DFT results

According to hybrid DFT (HSE06), CrW3O12 (P1) has a calculated direct gap Eg^dir of 3.00 eV, a calculated electronic band gap Eg with SOC included of 2.98 eV and a calculated min. direct gap (incl. SOC) of 2.98 eV.
According to hybrid DFT (HSE06), TlCaVS4 (P21/m) has a calculated direct gap Eg^dir of 2.31 eV, a calculated electronic band gap Eg with SOC included of 2.27 eV and a calculated min. direct gap (incl. SOC) of 2.31 eV.
At the GW (G0W0 from r²SCAN) level, SrPO3F (P21/c) shows a calculated direct gap Eg^dir of 9.31 eV, a Z_VBM of 0.81, a QP weight at the CBM of 0.88, a calculated electronic band gap Eg with SOC included of 9.15 eV and a calculated min. direct gap (incl. SOC) of 9.31 eV.
According to hybrid DFT (HSE06), Li2Mn3CrO8 (C2/m) has a calculated direct gap Eg^dir of 2.48 eV.
According to hybrid DFT (HSE06), Cs3Pb2CdCl9 (P-3m1) has a calculated direct gap Eg^dir of 3.81 eV, a calculated electronic band gap Eg with SOC included of 3.06 eV and a calculated min. direct gap (incl. SOC) of 3.29 eV.
At the hybrid DFT (HSE06) level, SrNi(PO4)2 (C2/m) shows a calculated direct gap Eg^dir of 2.38 eV and a calculated electronic band gap Eg with SOC included of 2.10 eV.
At the hybrid DFT (HSE06) level, Cs2Pb2Br5F (Amm2) shows a calculated direct gap Eg^dir of 2.76 eV, a calculated electronic band gap Eg with SOC included of 1.68 eV and a calculated min. direct gap (incl. SOC) of 1.70 eV.
At the hybrid DFT (HSE06) level, Rb2NaAlAs2 (Ibam) shows a calculated direct gap Eg^dir of 2.06 eV and a calculated electronic band gap Eg with SOC included of 1.83 eV.
At the hybrid DFT (HSE06) level, Sr2NiF6 (P42/mnm) shows a calculated direct gap Eg^dir of 6.47 eV.
At the r²SCAN+rVV10 level, Rb3Pm3ThSe8 (R-3m) (remark: 4f levels left out) shows a calculated direct gap Eg^dir of 2.30 eV, a calculated electronic band gap Eg with SOC included of 2.16 eV and a calculated min. direct gap (incl. SOC) of 2.16 eV.
At the hybrid DFT (HSE06) level, Ca2GeS3 (Immm) shows a calculated direct gap Eg^dir of 2.34 eV and a calculated electronic band gap Eg with SOC included of 2.17 eV.
According to hybrid DFT (HSE06), GaCrTeO6 (P42nm) has a calculated direct gap Eg^dir of 3.73 eV and a calculated electronic band gap Eg with SOC included of 3.57 eV.
According to hybrid DFT (HSE06), CaO2 (Pna21) has a calculated direct gap Eg^dir of 5.85 eV and a calculated electronic band gap Eg with SOC included of 5.82 eV.
According to hybrid DFT (HSE06), Cs5Br4F (I4) has a calculated direct gap Eg^dir of 5.50 eV, a calculated electronic band gap Eg with SOC included of 5.34 eV and a calculated min. direct gap (incl. SOC) of 5.34 eV.
At the hybrid DFT (HSE06) level, K3TlU2Te6 (C2/m) shows a calculated direct gap Eg^dir of 1.14 eV.
According to hybrid DFT (HSE06), KCuCl2 (R-3m) has a calculated direct gap Eg^dir of 5.09 eV and a calculated electronic band gap Eg with SOC included of 4.71 eV.